First-principles data

RPBE//rev-vdW-DF2 predicts that the step in which adsorbed CH2C(O)CHC(CH2)O and adsorbed O react to give adsorbed CH2C(O)CHC(CH)O and adsorbed OH on Ir(100) has an E_act vs. separately adsorbed reactants of 1.22 eV.
rev-vdW-DF2 gives the deposition of solid CoSi2 by CoH(PF3)4(g) + 2 SiHCl3(g) + 3/2 H2(g) → CoSi2(s) + 4 PF3(g) + 6 HCl(g) (remark: this method missed its lab check, putting depositions too far uphill) a reaction energy from total electronic energies of 5.13 eV, a reaction free energy at 200 °C with each gas at 1 bar of 0.90 eV, a reaction free energy at 300 °C with each gas at 1 bar of 0.09 eV and a reaction free energy at 400 °C with each gas at 1 bar of -0.72 eV.
RPBE on r2SCAN geometries gives the recoil ejection of F from the surface of fluorinated bixbyite-type In2O3(111) with a bridging F density of 3.4 nm⁻² (kick 25° from the outward normal at a random open azimuth to the outermost F, which has 2 F-In bonds to the surface, 1.78 nm² cell at 0 K) (remark: not checked against measurements) an energy required to fully detach neutral F without re-optimisation of any atomic positions of 4.61 eV.
PBEsol on HSE06 geometries predicts that the Rh interstitial (Rh_i) in α-Al2O3 [R-3c, rhombohedral] (charge +1, spin 1, about S6 symmetry, nucleus: Al with 6 O at 1.85 to 1.97 Å, 6.61 Å from the atom with the most spin, mean of 6 alike) has an e²qQ/h of ²⁷Al of 2.02 MHz and an atomic spin population (Voronoi partitioning) of 0.001 electrons.